First-principles data

rhombohedral NiHgF$_{6}$ [R$\bar{3}$m] (temperature: 300) was studied in self-consistent phonons (a learned potential corrected by PBEsol, on DFT's structure as the potential relaxed it when warm), where its lowest static frequency in the superlattice at 300 K by SCPH in a potential corrected to PBEsol equals -34 cm⁻¹, its static frequency of the softest mode that doubles the cell at 300 K by SCPH in a potential corrected to PBEsol equals -14 cm⁻¹, its static frequency of the lowest optical mode at Γ at 300 K by SCPH in a potential corrected to PBEsol equals -34 cm⁻¹ and its anharmonicity σ at 300 K by SCPH in a potential corrected to PBEsol equals 0.40. Within r²SCAN+rVV10 with independent particles and HSE06's gap, trigonal Au$_{3}$KTe$_{2}$ [P$\bar{3}$m1] is found to have an electronic permittivity by independent particles of 8.29, a spread of the onset of absorption between polarisations of 0.60 eV, a limiting solar efficiency of a film 30 nm thick of 7.4 % and an absorption coefficient at 589 nm of 8.63 per μm. Within hybrid DFT (HSE06), Sr2Mg3CdAs4 [P3m1] is found to have a calculated least direct gap of 1.70 eV. Within DFT (r2SCAN), LaSn [Cmcm] is found to have a plasma energy in r2SCAN of 2.89 eV, a resistivity at 300 K of a square wire 8 nm wide in r2SCAN of 41.9 μΩ cm, a phonon-limited resistivity at 77 K by Ziman's formula in r2SCAN of 12.37 μΩ cm, a rise of the phonon-limited resistivity with temperature at 300 K in r2SCAN of 0.35 % per K, a Drude lifetime of the electrons at 300 K in r2SCAN of 9.6 fs and a ratio of the highest to the lowest resistivity by direction in r2SCAN of 5.82.